Simulation summary

Pd<sub>2</sub>LaBa (Pbcm) by r2SCAN -> mass density 7.20 g/cm^3, ΔE vs. competing phases -1 meV atom⁻¹, cohesive energy per atom 4.26 eV per atom, electronic density of states at the Fermi level N(E<sub>F</sub>) 0.62 per eV per atom
B20 CoGe by r2SCAN -> mass density 9.05 g/cm^3, cohesive energy per atom 4.32 eV per atom, electronic density of states at the Fermi level N(E<sub>F</sub>) 0.251 per eV per atom; vs measured: CoGe (Ni3Sn4 type, C2/m): density 8.24 g/cm³ (pycnometric)
LiYMgN2 (P3m1) by r2SCAN -> mass density 4.09 g/cm^3, ΔE vs. competing phases 29 meV atom⁻¹, cohesive energy per atom 4.62 eV per atom
BAsO<sub>3</sub> (P-3) by r2SCAN+rVV10 -> mass density 3.19 g/cm^3, cohesive energy per atom 5.42 eV per atom